Simulation summary

Cd5ZnSe5Te in Pmm2, antimony on the cadmium site (site 5 of 5), on 1 of 10 sublattice sites
functional: DFT-PBEsol
calculated maximum gap around the Fermi energy: 0.673 eV
calculated energy of the lowest unoccupied state relative to the highest occupied state: 0.000 eV